First-principles data

Calculations on the etch step (*Si)(*SiH)2SiH + NF2(g) → (*Si)(*SiH)2Si• + NHF2(g) (NF2• taking H) on Si(110) with a single hydrogen atom chemisorbed on each first-layer silicon atom (1.25 nm² cell) with r²SCAN+rVV10 yield a zero-point energy term ΔZPE in the reaction barrier from the adsorbed state of -0.05 eV, a ΔZPE (separated reactants → TS) of -0.04 eV, a zero-point contribution to the adsorption energy of the reactant of 0.02 eV and a zero-point contribution to ΔE_rxn from separated reactants to separated products of 0.15 eV. Calculations on the reaction AsH3(g) → AsH2* + H* (dissociative adsorption; AsH2 goes to the In atom and H to the P atom) at two bonded surface atoms (bare In and bare P) on clean InP(111)A-2×2 (1.80 nm² cell) with r²SCAN+rVV10 yield a ZPE shift of the forward reaction barrier, from the adsorbed state of -0.09 eV, a ZPE(TS) − ZPE(separated reactants) of -0.05 eV, a ZPE contribution to the adsorption energy of the precursor state before reaction of 0.04 eV and a difference in zero-point energy between the product and the separated reactants (product minus reactants) of 0.04 eV. Calculations on the ligand transfer F* + CCl4 → Cl* + CFCl3, which hands Cl to a top Al atom (originally bonded to 4 F and 2 O) on AlOF in amorphous form (1.39 nm² cell) with r²SCAN+rVV10 (remark: one site of one small amorphous model; the starting site has a lower form) yield a difference in zero-point energy between the transition state and the adsorbed state (TS minus adsorbed) of -0.01 eV, a ΔZPE of the transition state relative to the separated reactants of 0.01 eV, a zero-point energy contribution to the adsorption energy prior to reaction of 0.02 eV and a zero-point vibrational energy correction to the overall reaction energy, separated reactants to separated products of 0.01 eV. Calculations on the reaction O-H* + InEt2(hmds) → O-InEt2* + SiMe3(NHSiMe3) (first ligand exchange; hmds = bis(trimethylsilyl)amido) on hydroxylated bixbyite In2O3(111) surface with a bridging OH density of 3.4 nm⁻² (1.78 nm² cell) with r²SCAN+rVV10 yield a ZPE shift of the forward reaction barrier, from the adsorbed state of -0.13 eV, a ZPE(TS) − ZPE(separated reactants) of -0.09 eV, a ZPE contribution to the adsorption energy of the precursor state before reaction of 0.04 eV and a zero-point vibrational energy (ZPVE) correction to the reaction energy between separated reactants and separated products of 0.03 eV. With r²SCAN+rVV10, we obtain for the reaction H2O → OH* + H* (dissociative adsorption) on bare Ta(110) surface (1.23 nm² cell) a ZPE shift of the forward reaction barrier, from the adsorbed state of -0.14 eV, a ZPE(TS) − ZPE(separated reactants) of -0.07 eV, a ZPE contribution to the adsorption energy of the precursor state before reaction of 0.08 eV and a difference in zero-point energy between the product and the separated reactants (product minus reactants) of -0.02 eV. Calculations on the reaction AsH2C(CH3)3(g) → AsHC(CH3)3* + H* (dissociative adsorption) at the two atoms of one dimer (bare Ge and bare Ge) on Ge(001)-(2×1):Cl surface, apart from the reacting sites (2.56 nm² cell) with r²SCAN+rVV10 yield a ZPE shift of the forward reaction barrier, from the adsorbed state of -0.10 eV, a ZPE(TS) − ZPE(separated reactants) of -0.07 eV, a ZPE contribution to the adsorption energy of the precursor state before reaction of 0.03 eV and a difference in zero-point energy between the product and the separated reactants (product minus reactants) of 0.01 eV. Calculations on the reaction N-GaEt2* + NH3 + NH3 → N-GaEt(NH2)* + C2H6 + NH3 (co-reactant's ligand exchange; following N-H* + GaEt3 → N-GaEt2* + C2H6; the grafted Ga is bonded to one N and one NH2 of the surface) on β-Si3N4(0001) with 6.0 NH2 and 6.0 NH per nm² (1.50 nm² cell) with r²SCAN+rVV10 yield a vibrational zero-point contribution to the energy barrier from the adsorbed state of -0.08 eV, a ΔZPE (separated reactants → transition state) of 0.05 eV and a zero-point correction to the co-adsorption energy of both molecules before reaction of 0.13 eV. With r²SCAN+rVV10, we obtain for the reaction O-H* + O-AlMe2* → (O)2AlMe* + CH4 (later ligand exchange; following O-H* + AlMe3 → O-AlMe2* + CH4; the grafted Al is bonded to two O and one OH of the surface) on (001) surface of monoclinic HfO2, hydroxylated with 7.6 bridging OH per nm² (1.06 nm² cell) a zero-point correction to the activation barrier of -0.10 eV. Calculations on the etch step *YF3 + HF(g) → *YF3-F + H (on 1 O), where F is shared with Y (HF splitting its H-F bond) on fluorinated bixbyite Y2O3(111) (F: 9.3 nm⁻²) (1.94 nm² cell) with r²SCAN+rVV10 (remark: the surface has many forms, and lower ones may exist) yield a zero-point energy term ΔZPE in the reaction barrier from the adsorbed state of 0.01 eV, a ΔZPE (separated reactants → TS) of 0.07 eV, a zero-point contribution to the adsorption energy of the reactant of 0.06 eV and a ΔE_ZPE for forming the product from the separated reactants of 0.11 eV. With r²SCAN+rVV10, we obtain for the ligand transfer F* + SiCl(CH3)3 → Cl* + SiF(CH3)3, which hands Cl to a top Ga atom (originally bonded to 3 F and 2 O) on fluorinated (010)-oriented beta-phase Ga2O3, fluorine areal density 11.6×10¹⁴ cm⁻² (1.37 nm² cell) (remark: the surface is metastable, as it has a lower form) a difference in zero-point energy between the transition state and the adsorbed state (TS minus adsorbed) of -0.01 eV, a ΔZPE of the transition state relative to the separated reactants of -0.01 eV, a zero-point energy contribution to the adsorption energy prior to reaction of 0 eV and a zero-point vibrational energy correction to the overall reaction energy, separated reactants to separated products of 0.02 eV. Calculations on the etch step (*Ge)(*Si)(*SiH)GeH + HF(g) → (*Ge)(*SiH)GeHF + *SiH (HF breaking the Ge-Si back bond) on (2×1) Si0.5Ge0.5(100) with one hydrogen atom chemisorbed on each atom of the surface dimers (at the Ge that starts bonded to H at 1.54, Si at 2.40, Si at 2.46 and Ge at 2.44 Å, whose 2.40 Å bond breaks, 1.22 nm² cell) with r²SCAN+rVV10 (remark: one random arrangement of the alloy) yield a zero-point energy term ΔZPE in the reaction barrier from the adsorbed state of -0.11 eV, a ΔZPE (separated reactants → TS) of -0.07 eV, a zero-point contribution to the adsorption energy of the reactant of 0.04 eV and a ΔE_ZPE for forming the product from the separated reactants of 0.01 eV. Calculations on the etch step (*O)2SiF(OH) + HF(g) + H2O(g) → (*O)2SiF2 + H2O(g) + H2O(g) (HF replacing OH, with H2O as the proton's relay) on hydroxylated (0001) surface of α-quartz SiO2 with 9.7 geminal Si-OH groups per nm² (1.44 nm² cell) with r²SCAN+rVV10 yield a zero-point energy term ΔZPE in the reaction barrier from the adsorbed state of -0.03 eV, a ΔZPE (separated reactants → TS) of 0.16 eV, a change in zero-point energy on co-adsorption of the two molecules before they react of 0.19 eV and a zero-point contribution to ΔE_rxn from separated reactants to separated products of 0.00 eV. Calculations on the etch step CH2F2(g) → CH2F (on 1 As) + F (on 1 Ga) (CH2F2 breaking its C-F bond) on bare GaAs(110) (1.35 nm² cell) with r²SCAN+rVV10 yield a zero-point energy term ΔZPE in the reaction barrier from the adsorbed state of -0.05 eV, a ΔZPE (separated reactants → TS) of -0.03 eV, a zero-point contribution to the adsorption energy of the reactant of 0.02 eV and a ΔE_ZPE for forming the product from the separated reactants of -0.03 eV. With r²SCAN+rVV10, we obtain for the etch step HBr(g) → Br (on 1 Zr) + H (on 1 O), with the surface's Zr-F and Zr-F formed, and O-Zr and Zr-F parted (HBr splitting its H-Br bond, starting over Zr and O) on monoclinic-phase ZrO2(-111) after fluorination, 18.0 F·nm⁻² (1.33 nm² cell) (remark: the saddle covers only a later part of the step; the surface is metastable, as it has a lower form) a zero-point energy term ΔZPE in the reaction barrier from the adsorbed state of -0.04 eV and a ΔZPE (separated reactants → TS) of 0.00 eV. With r²SCAN+rVV10, we obtain for the etch step (*C)3Si• + CH2F2(g) → (*C)3SiF + CH2F(g) (the dangling bond taking F from CH2F2) on 4H-SiC(0001) with a monolayer of H (one on each outermost Si atom) (0.98 nm² cell) (remark: on the hexagonally stacked one of this polytype's two terraces) a zero-point energy term ΔZPE in the reaction barrier from the adsorbed state of -0.08 eV, a ΔZPE (separated reactants → TS) of -0.06 eV, a zero-point contribution to the adsorption energy of the reactant of 0.02 eV and a zero-point contribution to ΔE_rxn from separated reactants to separated products of -0.13 eV. Calculations on the ligand transfer Cl* + H(Me2amd) → Me2amd* + HCl (Me2amd = N,N'-dimethylacetamidinate), which hands Me2amd to a top Ga atom (originally bonded to 3 N and 2 Cl) on GaN(0001) with three Cl for every four top Ga atoms (1.05 nm² cell) with r²SCAN+rVV10 (remark: the polar slab has an unscreened field; the saddle may be that of another motion) yield a difference in zero-point energy between the transition state and the adsorbed state (TS minus adsorbed) of 0.00 eV and a ΔZPE of the transition state relative to the separated reactants of 0.00 eV. Calculations on the reaction CoCp(CO)2 → Co(C5H5)(CO)* + CO* (dissociative adsorption) on bare Ti(0001) surface (1.19 nm² cell) with r²SCAN+rVV10 (remark: may bind too weakly, as it quenches the slab's magnetism in r2SCAN+rVV10; r2SCAN+rVV10's magnetism here may be an artefact) yield a ZPE shift of the forward reaction barrier, from the adsorbed state of -0.05 eV and a ZPE contribution to the adsorption energy of the precursor state before reaction of -0.04 eV. Calculations on the ligand transfer F* + Si(CH3)4 → CH3* + SiF(CH3)3, which hands CH3 to a top Ga atom (originally bonded to 5 F) on GaF3 in amorphous form (1.39 nm² cell) with r²SCAN+rVV10 (remark: one site of one small amorphous model) yield a difference in zero-point energy between the transition state and the adsorbed state (TS minus adsorbed) of -0.01 eV, a ΔZPE of the transition state relative to the separated reactants of -0.01 eV and a zero-point energy contribution to the adsorption energy prior to reaction of 0 eV. With r²SCAN+rVV10, we obtain for the ligand transfer F* + SiCl(CH3)3 → Cl* + SiF(CH3)3, which hands Cl to a top Li atom (originally bonded to 5 F) on (100) surface of LiF (1.18 nm² cell) a difference in zero-point energy between the transition state and the adsorbed state (TS minus adsorbed) of -0.02 eV, a ΔZPE of the transition state relative to the separated reactants of -0.02 eV and a zero-point energy contribution to the adsorption energy prior to reaction of 0 eV. Calculations on the reaction H2(g) + Cl* → H* + HCl(g) (exchange with a surface group; the molecule's H atom bonds to the surface group's Cl atom, and the rest of the molecule stays on the surface) at a surface In atom on otherwise clean InN(11-20) (a neighbouring N bears H, 1.40 nm² cell) with r²SCAN+rVV10 (remark: the saddle covers only part of the step) yield a ZPE shift of the forward reaction barrier, from the adsorbed state of -0.03 eV and a ZPE(TS) − ZPE(separated reactants) of 0.06 eV. With r²SCAN+rVV10, we obtain for the ligand transfer F* + Zn(CH3)2 → CH3* + ZnF(CH3), which hands CH3 to a top Zn atom (originally bonded to 5 F) on (110) surface of ZnF2 (1.65 nm² cell) a difference in zero-point energy between the transition state and the adsorbed state (TS minus adsorbed) of 0.00 eV, a ΔZPE of the transition state relative to the separated reactants of 0.03 eV, a zero-point energy contribution to the adsorption energy prior to reaction of 0.04 eV and a zero-point vibrational energy correction to the overall reaction energy, separated reactants to separated products of 0.00 eV. With r²SCAN+rVV10, we obtain for the reaction Ga(CH3)3(g) → Ga(CH3)2* + CH3* (dissociative adsorption; Ga(CH3)2 goes to the N atom and CH3 to the Ga atom) at two bonded surface atoms (bare Ga and bare N) on clean GaN(10-10) with one Mg atom substituted at the nearest same-type surface site not bonded to the reaction site (1.32 nm² cell) a ZPE shift of the forward reaction barrier, from the adsorbed state of -0.01 eV, a ZPE(TS) − ZPE(separated reactants) of 0.04 eV, a ZPE contribution to the adsorption energy of the precursor state before reaction of 0.05 eV and a difference in zero-point energy between the product and the separated reactants (product minus reactants) of 0.05 eV. Calculations on the reaction O-H* + AlMe3 → O-AlMe2* + CH4 (first ligand exchange) on TiN(111) terminated by a full O layer occupying the next N lattice sites, with one O in three bearing H (0.93 nm² cell) with r²SCAN+rVV10 yield a ZPE shift of the forward reaction barrier, from the adsorbed state of -0.11 eV, a ZPE(TS) − ZPE(separated reactants) of -0.09 eV, a ZPE contribution to the adsorption energy of the precursor state before reaction of 0.03 eV and a zero-point vibrational energy (ZPVE) correction to the reaction energy between separated reactants and separated products of -0.02 eV. Calculations on the ligand transfer F* + AlCl(CH3)2 → CH3* + AlFCl(CH3), which hands CH3 to the added Al atom (originally bonded to 5 F; already with 1 CH3 in place of as many F) on α-AlF3(01-12) with one extra AlF3 formula unit (1.92 nm² cell) with r²SCAN+rVV10 (remark: the saddle covers only part of the step) yield a difference in zero-point energy between the transition state and the adsorbed state (TS minus adsorbed) of -0.02 eV and a ΔZPE of the transition state relative to the separated reactants of 0.02 eV.